hydroxylated m-HfO2(-111) (2.3 terminal OH and 2.3 μ-OH per nm²), gain peak (mostly the antisymmetric C-H stretch of CH3 bonded to C) in the infrared difference spectrum (after less before, reacting groups only, field normal to the surface, 20 cm-1 line width) of the step O-H* + ZnEt2 → O-ZnEt* + C2H6, cell covering 1.3 square nanometres by r2SCAN+rVV10 (remark: not checked against measurements; the product may have lower forms) -> infrared intensity gained (per cell, as that of one line of the same height) 33 km/mol
a-SiO2 (4.1 OH/nm²), reaction C3H9Si* + H2 → C3H10Si + H* at a full inhibitor layer of (dimethylamino)trimethylsilane (bound by SiMe3(NMe2) + H* → SiC3H9* + C2H7N; 2.8 per nm²), at a gas pressure of 10 Pa, in a 1.45 nm² simulation cell by transition-state theory on HSE06-D3(BJ)//r2SCAN+rVV10 (remark: r2SCAN+rVV10 missed its lab check on layers' densities and losses; one patch of a glass that a learned potential made; the slab has a lower form) -> Arrhenius activation energy of the reaction from the adsorbed state (250 °C) 2.46 eV, log10 of the rate constant of the reaction from the adsorbed state in s⁻¹ (250 °C) -14.6, log10 of the reverse rate constant in s⁻¹ (250 °C) -3.8, log10 of the rate constant of desorption of the gaseous product in s⁻¹ (250 °C) 12.7, log10 of the reaction probability per collision (250 °C) -26.3